First-principles data

| compound | space group | case | theory | remark | result |
|---|---|---|---|---|---|
| rhombohedral BaTiO3 | R3m | Pt on Ba's site | DD-RSH-CAM | - | zero-phonon line energy E_ZPL for capture of an electron by the defect with charge +1 3.01 eV; reorganization energy for electron capture by the q = +1 defect 1.18 eV; average phonon energy for electron capture in charge state +1 71 meV; lower-bound Huang-Rhys factor for capture of an electron by the defect with charge +1 16.7; classical ΔEb for nonradiative electron capture at charge +1 0.71 eV; PL peak position for radiative electron capture by the +1 charge state 1.83 eV |
| a single Sb adatom at a close-packed step of Ir(100) | - | - | PBEsol | the same calculation in r2SCAN+rVV10 missed its lab check on barriers | terrace hopping barrier, upper terrace 1.082 eV; energy barrier for hops parallel to the step, at its lower edge 0.636 eV; hopping barrier for interlayer transport down the step, measured from the upper-edge site 1.340 eV; ESB for a descending hop (descent transition state relative to terrace transition state) 0.234 eV |
| bare W(110) surface | - | surface W atom (bonded to 10 W, and to C of the adsorbate; level with the adsorbate-free surface's top heavy atom) beside intact adsorbed CF3COOH, coverage 0.88 per nm² | r²SCAN+rVV10 | - | W-W bond length (min) 2.69 Å; largest bonded W–W distance 3.33 Å; W–C bond length to the adsorbate 2.20 Å |
| 4H-SiC | - | substitutional vanadium impurity at the Si site, 4H polytype, charge 0, spin 1/2, on the quasi-cubic site of Si, about Cs symmetry, nucleus: C with 3 Si at 1.86 to 1.89 Å and 1 V at 1.95 Å, 1.95 Å from the atom with the most spin, mean of 3 alike | HSE06 | - | smallest-magnitude principal value of the ¹³C hyperfine tensor -16.4 MHz; principal ¹³C hyperfine coupling constant of intermediate magnitude -18.6 MHz; largest-magnitude principal value of the ¹³C hyperfine tensor -20.1 MHz; part of the ¹³C hyperfine constant a_iso due to core-electron spin polarization 3.76 MHz |
| isolated slab with 8 metal-atom layers built from bulk P42/nmc ZrO2 in the (112) orientation | - | indexed on a 3.6 × 3.6 × 5.2 Å cell, with 3 H2O taken up on each face per 37 Å² cell | r²SCAN on r²SCAN+rVV10 geometries | the same calculation in r2SCAN+rVV10 missed its lab check; the bare film is only metastable; it may have no barrier to the lower form; only metastable | adsorption energy per H2O relative to the bare film (negative if favorable) -1.476 eV |
| 1L AgSbP2S6 (CuInP2S6 prototype) | - | relaxed from a polar start | r²SCAN+rVV10 | this method missed its lab check; it has no polar well | z_cation − z_mid 0.001 Å |
| OH-terminated α-cristobalite SiO2(101) bearing 4.9 single Si–OH groups per square nanometer | - | N atom (in F4H3N2W; bonded to 2 H, N and W) of the adsorbed product of the step O-WF5* + N2H4 → O-WF4(NHNH2)* + HF (earlier: WF6 binds at O-H and loses F as HF), coverage 0.61 per nm² | r²SCAN on r²SCAN+rVV10 geometries | the product may have lower forms | ground-state Bader charge of N -0.79 e; net Bader charge of the core-ionized nitrogen atom, core-hole charge included -1.00 e; extra electrons in the adsorbate's Bader volumes with the core hole relative to the ground state (overestimate of charge transfer) 0.14 |
| regular O atom (as a self-trapping site) near the interface of amorphous Al2O3 on amorphous InGaZn4O7 | - | 3.0 Å into the amorphous Al2O3 from interface 1, at a site bonded to 2 Al | HSE06 | one site in one model; this method missed its lab check | isotropic hyperfine coupling constant A_iso of the 17O nucleus with the most spin density, charge state +1 -81.4 MHz |
| In-Ga-Zn oxide (amorphous, 1:3:2 metal atomic ratio) | - | O atom (bonded to 1 In, 1 Ga and 2 Zn; 3.79 Å from the defect) at interstitial H (charge +1; as a hydroxyl; nearest metals Ga at 2.4 Å, Ga at 2.5 Å, Ga at 2.5 Å, Zn at 2.6 Å and In at 3.1 Å) | r2SCAN | such values missed their lab check; a learned potential made the glass | ¹⁷O QCC (C_Q) -1.78 MHz; electric-field-gradient (EFG) asymmetry η 0.71 |
| TaN | P-6m2 | Zn on N's site, rich limits set by the pure elements or spontaneous vacancies, ignoring other compounds | optB86b-vdW on r²SCAN geometries | not checked against measurements; may not be converged with the cell's size | Zn impurity formation energy in the Ta-rich limit, referenced to bulk Zn 6.59 eV; Zn impurity formation energy in the N-rich limit, referenced to bulk Zn 9.26 eV |
| a bilayer of SnSSe (S-Sn-Se from the bottom) on ZrSe2 in AbC BaC stacking | - | sites lettered from the bottom, anions in capitals, strained to a common lattice | optB86b-vdW | not checked against measurements; sensitive to the choice of valence shells | stacking energy with respect to AbC AcB 10.91 meV per unit cell; vertical separation between the closest atomic planes of neighboring layers 3.015 Å |
| h-BN | P63/mmc | defect pair of a substitutional C impurity at the B site and a substitutional Be impurity at the B site (C_B–Be_B), at the measured lattice, charge -1, spin 1/2, about Cs symmetry, nucleus: N with 1 C at 1.36 Å, 1 B at 1.41 Å and 1 Be at 1.56 Å, 1.36 Å from the atom with the most spin | HSE06 | - | p-projected spin magnetization within the atom's PAW sphere -0.001 electrons |
| clean In-adatom InN(0001)-(2×2) surface | - | reaction GaH(g) → GaH* (adsorption of a growth species), 1.30 nm² cell | rev-vdW-DF2//r²SCAN+rVV10 | not checked against measurements; its electronic state is in doubt | energy of the adsorbed system relative to the separated surface and adsorbate -2.39 eV |
| the gas-phase ligand exchange Rh(hfac)(CO)2 + SiH2Cl2 → RhCl(CO)2 + SiH2ClOC(CF3)(CHC(CF3)(O)) | - | hfac: hexafluoroacetylacetonate | ωB97M-V//ωB97X-D3(BJ) | not checked against measurements; the saddle lies below the separated products; a lower saddle may exist | activation enthalpy at 298 K relative to the separated reactants on the singlet surface 88.1 kJ mol⁻¹ |
| slab of Si0.5Ge0.5(100)-(2×1) with one Cl at each end of every surface dimer | - | one impact of a neutral 25 eV H atom, incident along the normal, aimed at a point 0.1 Å from the highest Si atom, on a line that passes 0.64 Å from Cl 1.9 Å above the top and 0.10 Å from Si at the top, slab at 0 K, at the moment of the greatest force on the projectile | RPBE on r²SCAN geometries | not checked against measurements; one trajectory, not a mean | potential energy referenced to the undisturbed surface and a distant projectile 9.33 eV |
| Al(CH3)I2 on η2-CuAl(001) with mixed Al/Cu termination (cell axes ordered b < c < a) | - | - | optB88-vdW//rev-vdW-DF2 | the same calculation in rev-vdW-DF2 missed its lab check on binding energies | harmonic-oscillator adsorption free energy at 10 Pa, 200 °C -0.99 eV; harmonic-oscillator adsorption free energy at 10 Pa, 300 °C -0.72 eV; harmonic-oscillator adsorption free energy at 10 Pa, 400 °C -0.44 eV |
| gallium-doped ZrO2 in the polar Pca2_1 phase, Ga on 6.25% of cation sites with compensating V_O on 1.56% of O sites | - | (111) film at +2% biaxial strain, one quasi-random Zr30Ga2O63 cell, uniform polarization reversal with oxygen crossing the cation planes, through Pbcm | r²SCAN+rVV10 | - | VTS per cation 34.10 Å3; calculated VBM–CBM gap (at the transition state) 3.89 eV |
| In vacancy near the interface of pseudomorphic In0.5Ga0.5As on InP(001) | - | 0.8 Å into the InP from interface 1, at a site bonded to 2 As + 2 P | HSE06 | one site in one model; the defect moves or rebonds away from this site | net spin moment, q = +2 1 μB; shortest distance between neighbouring atoms across the vacancy, P-As, charge state +2 2.38 Å; max. Hirshfeld spin per atom (In, q = +2) 0.29 μB |
| monoclinic HfO2(-111) fluorinated to 18.3 F atoms/nm² | - | surface F atom (bonded to Hf; 0.5 Å below the adsorbate-free surface's top heavy atom) beside intact adsorbed CF3COOH, coverage 0.76 per nm² | HSE06 ΔSCF on r²SCAN+rVV10 geometries | its lab check passed, but had no case like this; the surface is metastable, as it has a lower form; a bond of the surface opens | EB(F 1s) (adsorbate-free surface E_vac = 0, calibrated to one experimental line) 691.15 eV |
| amorphous gallium zinc oxide with an atomic Ga:Zn ratio of 1:2 | - | O atom (bonded to 4 Zn; 2.76 Å from the defect) at an O vacancy (charge +2; the missing O was bonded to 1 Ga and 3 Zn; nearest metals Zn at 2.3 Å, Zn at 2.8 Å, Zn at 3.3 Å, Zn at 3.3 Å and Zn at 3.6 Å) | HSE06 on r²SCAN geometries | such values missed their lab check; a learned potential made the glass; includes a lasting rearrangement of the glass | ¹⁷O QCC (C_Q) 2.19 MHz |
| (110) facet of MgF2 | - | ligand transfer F* + AlCl(CH3)2 → CH3* + AlFCl(CH3), which hands CH3 to a top Mg atom (originally bonded to 5 F), 1.58 nm² cell | r²SCAN+rVV10 | the product has a lower form | length of the newly formed C-Mg bond in the product 2.25 Å |
| Ru | P63/mmc | ordered alloy with niobium at a site fraction x = 1/16 on the ruthenium sublattice, neutral Ru15Nb cell of symmetry P-6m2, in tension along [0001], other stresses relaxed | r2SCAN | - | ε_trans along [2-1-10] at ε_axial = +11.1% -2.0 %; ε_trans along [2-1-10] at ε_axial = +12.5% -2.3 %; ε_trans along [2-1-10] at ε_axial = +15% -2.8 % |
| amorphous-phase In2O3 | - | one H2O molecule, at one cell's lowest site, centred 2.03 Å from the nearest atom of the undisturbed glass, closest contact H to O 1.31 Å, at rest | r²SCAN+rVV10 | a learned potential made the glass; bonds of the glass change; for the intact gas, which may also react with the glass; the energy may include a settling of the glass | guest harm. vib. freq. (7th highest, glass fixed) 460 1/cm; guest harm. vib. freq. (8th highest, glass fixed) 410 1/cm; guest harm. vib. freq. (9th highest, glass fixed) 280 1/cm |
| gaseous CuF(hfac) | - | name: fluoro(hexafluoroacetylacetonato)copper | ωB97M-V//ωB97X-D3(BJ) | - | energy change of the anion on relaxation from the neutral geometry -0.53 eV |
| Ti2CN | I41/amd | Ge interstitial (Ge_i), an ordered alloy | RPBE on r²SCAN geometries | not checked against measurements; it pushes an atom of N off its site | solution energy of Ge relative to bulk Ge 8.38 eV |
| aqueous oxidation of the Ge-Ge bond of Ge(OGeH3)(GeH3)2-GeH3 (a cluster model of germanium under its native oxide) by HO2⁻ | - | 3 further explicit waters, etchant at 1 mol/L, multistep oxidation | ωB97M-V/SMD//B3LYP-D4 | this method missed its lab check; the change with temperature is unreliable; ωB97M-V's barriers for Ge and SiGe are far above those from measured etch rates | free energy of activation ΔG_act (80 °C, max. rise from reactants or any prior minimum) 90.4 kJ mol⁻¹; common logarithm of the transition-state theory (TST) rate per bond per second in 1 molar etchant at 80 °C -0.5 |
| 4-atom Au cluster on the bare NiAl(110) surface | - | lowest flat-lying form | r²SCAN+rVV10 | - | d_min(Au-Au) in the cluster 2.81 Å; shortest distance to a surface Ni atom 2.50 Å; Bader charge transfer from the cluster to the support (positive when the cluster loses electrons) -2.52 e; μ_spin(cluster), Hirshfeld 0.0 μB; binding energy of the cluster to the surface, relative to the free cluster in the same frozen geometry (positive if bound) 9.34 eV |
| MoSi2 | I4/mmm | complex of one Mo atom on an Si site and one Si vacancy | r²SCAN + transition-state theory with r²SCAN vibrations | this method missed its lab check on diffusion in compounds; uses lower magnetic states in which it wasn't relaxed | lg D of the defect itself, ⊥ c, 300 °C, D in cm² s⁻¹ -13.7 |
| hydrolytic cleavage of the aluminum–phosphorus bond of the AlP model compound Al(OH)2(H2O)-PH2 by H2O in an aqueous medium | - | 3 further explicit waters, in pure water, hydrolysis | DLPNO-CCSD(T)/CBS//B3LYP-D4 plus ωB97M-V/SMD solvation | this method missed its lab check; includes the metal's uptake of water; the metal may hold too few waters | Gibbs free energy of association of the separated reactants into the reactant complex at 25 °C -10.9 kJ mol⁻¹; TS Gibbs energy relative to the separated reactants at 25 °C (Al-P breaks, H transfers) 40.5 kJ mol⁻¹; G(product complex) − G(separated reactants) at 25 °C -82.5 kJ mol⁻¹ |
| RuAl(110) (clean surface) | - | C atom (bonded to 3 H and C; one of 2 alike) of intact adsorbed iPrOH, coverage 1.00 per nm² | r²SCAN ΔSCF on r²SCAN+rVV10 geometries | not checked against measurements | core-level C 1s binding-energy shift (relative to C bonded to 3 H and C in gaseous iPrOH, a mean over 2 such atoms, after adding the adsorbate-free surface's work function) -1.11 eV; initial-state part of the C 1s shift (relative to C bonded to 3 H and C in gaseous iPrOH, a mean over 2 such atoms, after adding the adsorbate-free surface's work function) 1.33 eV; final-state (screening) part of the C 1s shift (relative to C bonded to 3 H and C in gaseous iPrOH, a mean over 2 such atoms, after adding the adsorbate-free surface's work function) -2.44 eV |
| Ta | P42/mnm | B diffusing interstitially | RPBE on rescaled r²SCAN geometries | the same calculation in r2SCAN missed its lab check on diffusivities | classical energy barrier to three-dimensional migration (no ZPE) 1.01 eV; Em for 3D diffusion (incl. r2SCAN ZPE) 0.98 eV |
| PdSi | Pnma | unsupported (010) film with a thickness of 0.17 nm, made, 1 atomic layer, 300 K, current along [100] | PBEsol + non-self-consistent spin-orbit coupling on rescaled r²SCAN geometries | not checked against measurements; as cut, the layer is separate chains rather than a bonded sheet; partly reconstructed from the ideal cut | ballistic-limit G/W (chemical potential shift Δμ = -0.2 eV) 2.84 G₀/nm; ballistic-limit G/W (chemical potential shift Δμ = -0.1 eV) 2.61 G₀/nm; ballistic-limit G/W (chemical potential shift Δμ = +0.1 eV) 1.68 G₀/nm; ballistic-limit G/W (chemical potential shift Δμ = +0.2 eV) 1.33 G₀/nm |